First-principles data

Within WC, HfC2 (No. 191) (constrained to the HfB2 lattice) is found to have a calculated band gap of 0.0 eV.